First-principles data

SrCd3Al2 in P6/mmm, No. 191 by r2SCAN+SOC -> DOS within ~0.2 eV of E_F 0.323 states/eV per atom
HfZr2S3Te3 in Cm, at 3 GPa by r2SCAN+D3(BJ) -> DOS within ~0.2 eV of E_F 0.156 states/eV per atom